| compound | system | method | remark | enthalpy change of the reaction at 298 K [eV] |
|---|---|---|---|---|
| reaction Ru(tmm)(CO)3(g) + Al(CH3)3(g) → RuAl(s) + 2 CH3CCH(g) + 3 CO(g) + 3/2 H2(g) + CH4(g) | tmm: trimethylenemethane | ωB97M-V with measured sublimation enthalpies and rev-vdW-DF2's formation energy of the solid | this method missed its lab check | 2.75 |
| the reaction Ni(acac)2(g) + SiCl4(g) + 5 H2(g) → NiSi(s) + 2 CH2CHCHCCH2(g) + 4 HCl(g) + 4 H2O(g) | acac: acetylacetonate | ωB97M(2) with measured sublimation enthalpies and rev-vdW-DF2's formation energy of the solid | the same calculation in ωB97M-V missed its lab check | 5.51 |
| the reaction Co(acac)3(g) + SiH4(g) → CoSi(s) + 9/2 C2H4(g) + 6 CO(g) + 7/2 H2(g) | acac: acetylacetonate | ωB97M(2) with measured sublimation enthalpies and rev-vdW-DF2's formation energy of the solid | the same calculation in ωB97M-V missed its lab check | 7.04 |
| reaction NiCp(NO)(g) + 23/4 O2(g) → Ni(s) + 5 CO2(g) + 1/2 N2(g) + 5/2 H2O(g) | - | ωB97M(2) with measured sublimation enthalpies | the same calculation in ωB97M-V missed its lab check | -27.29 |
| reaction 3 MoH2Cp2(g) + 2 Si2Cl6(g) + 12 H2(g) → Mo3Si(s) + 3 SiCl4(g) + 15 C2H4(g) | - | ωB97M-V with measured sublimation enthalpies and rev-vdW-DF2's formation energy of the solid | this method missed its lab check | -3.19 |
| reaction 1/2 [ScCl3]2(g) + 5/2 SiH2I2(g) → ScSi(s) + 3/2 SiCl2(g) + 5/2 H2(g) + 5 I(g) | - | CCSD(T) with measured sublimation enthalpies and rev-vdW-DF2's formation energy of the solid | - | 12.15 |
| reaction Ti(CH3)2Cp2(g) + Si2H6(g) → TiSi2(s) + 2 CpH(g) + 1/2 C2H4(g) + 2 H2(g) + CH4(g) | - | ωB97M-V with measured sublimation enthalpies and rev-vdW-DF2's formation energy of the solid | this method missed its lab check | -0.96 |
| reaction Cu(hfac)(vtms)(g) + 7/2 N2O(g) → Cu(s) + vtms(g) + 5/4 CF4(g) + 7/4 CO2(g) + 2 CO(g) + 7/2 N2(g) + HF(g) | hfac: hexafluoroacetylacetonate, vtms: vinyltrimethylsilane, SiC5H12 | ωB97M(2) with measured sublimation enthalpies | the same calculation in ωB97M-V missed its lab check | -10.33 |
| reaction Rh(hfac)(CO)2(g) + 3/8 Al(CH3)3(g) → Rh(s) + 3/8 Al(hfac)(CH3)2(g) + 1/2 Hhfac(g) + 3/8 CH2CF2(g) + 9/4 CO(g) | Hhfac: hexafluoroacetylacetone (enol), hfac: hexafluoroacetylacetonate | ωB97M(2) with measured sublimation enthalpies | the same calculation in ωB97M-V missed its lab check | 0.44 |
| reaction NiCp(NO)(g) + 3 SiH2I2(g) → NiSi2(s) + SiI2(g) + 2 C2H2(g) + CO(g) + NH3(g) + 4 HI(g) | - | CCSD(T) with measured sublimation enthalpies and rev-vdW-DF2's formation energy of the solid | - | 3.99 |
| reaction CoH(PF3)4(g) + Si2H6(g) → CoSi2(s) + 4 PF3(g) + 7/2 H2(g) | - | ωB97M(2) with measured sublimation enthalpies and rev-vdW-DF2's formation energy of the solid | the same calculation in ωB97M-V missed its lab check | 2.09 |
| the reaction 5 Ti(CH3)2Cp2(g) + 12 SiHCl3(g) → Ti5Si3(s) + 9 SiCl4(g) + 10 CpH(g) + 5 C2H4(g) + 6 H2(g) | - | ωB97M-V with measured sublimation enthalpies and rev-vdW-DF2's formation energy of the solid | this method missed its lab check | 5.27 |
| the reaction Ru(EtCp)(dmpd)(g) + 29/3 O3(g) → Ru(s) + 14 CO2(g) + 9 H2(g) + H2O(g) | dmpd: 2,4-dimethylpentadienyl | CCSD(T) with measured sublimation enthalpies | - | -75.49 |
| reaction 4 Al(CH3CH(CH2)CH3)3(g) + TiCpCl3(g) → TiAl(s) + 3 AlCl(g) + 12 CH3C(CH2)CH3(g) + 5/3 CH3CCH(g) + 31/6 H2(g) | - | CCSD(T) with measured sublimation enthalpies and rev-vdW-DF2's formation energy of the solid | - | 14.47 |
| reaction MoCp(CO)2(NO)(g) + 4 H2(g) → Mo(s) + HCN(g) + 3 CO(g) + 3 CH4(g) | - | CCSD(T) with measured sublimation enthalpies | - | -2.30 |
| reaction Pt(CH3)2(cod)(g) + 25/4 O2(g) → Pt(s) + 10 CO(g) + 13/2 H2(g) + 5/2 H2O(g) | cod: 1,5-cyclooctadiene | ωB97M-V with measured sublimation enthalpies | this method missed its lab check | -18.58 |